DFT results

AuTlSb [Pna21], Ag substituting for Tl (site 2 of 2), 1 in 8; HSE06 hybrid DFT; substitution energy: 0.61 eV
Pb3Sn2HgTe6 [Pm], phosphorus atom occupying a tellurium lattice site (next to 5 Pb and 1 Sn), 1 of 12 replaced; MACE-MPA-0 (machine-learned potential); substitution energy: 1.25 eV
CdHg5Te6 [P1], Au substituting for Hg (site 3 of 5), 1 in 10; optB86b-vdW (remark: doubtful: it includes the strain energy of another functional's geometry); substitution energy: 0.55 eV
Cs2ThI6 [P-3m1], bromine atom occupying an iodine lattice site, 1 of 18 replaced; MACE-MPA-0 (machine-learned potential); substitution energy: -0.63 eV
TaSn3SSe7 [P3m1], Nb substituting for Ta, 1 in 4; OFR2 (remark: doubtful: it includes the strain energy of another functional's geometry); substitution energy: -0.20 eV
RbAlPH [P6_3mc], tin atom occupying a phosphorus lattice site, 1 of 18 replaced; r²SCAN+rVV10; substitution energy: 2.67 eV
Si [P2_1/m], gallium on a lattice site (site 6 of 9), 1 of 36 replaced; MACE-MPA-0 (machine-learned potential); substitution energy: 0.25 eV
Mg3Hg2Se5 [I-4m2], antimony atom occupying a selenium lattice site (next to 4 Hg), 1 of 25 replaced; rVV10 (remark: doubtful: it includes the strain energy of another functional's geometry); substitution energy: 1.25 eV